Simulation summary

- Hg2WO4 in I4/mmm: PBE density of states N(E) averaged over approximately EF ± 0.2 eV 0.341 states/eV per atom
- AgInOSe in P3m1: PBE+D3(BJ) density of states N(E) averaged over approximately EF ± 0.2 eV 0.464 states/eV per atom
- Ni4N in Pm-3m, -0.5% biaxial strain in the (110) plane: PBEsol density of states N(E) averaged over approximately EF ± 0.2 eV 1.525 states/eV per atom, degree of spin polarisation around EF -45.94 %, largest local magnetic moment (spin contribution) 0.657 μB, energy difference ΔE with respect to the unstrained lattice 0.625 meV/atom, average in-plane normal stress (+ tensile, − compressive) -1.505 GPa
- La2FeCoSi2 in P-4m2, -1% biaxial strain in the (100) plane: r2SCAN density of states N(E) averaged over approximately EF ± 0.2 eV 0.488 states/eV per atom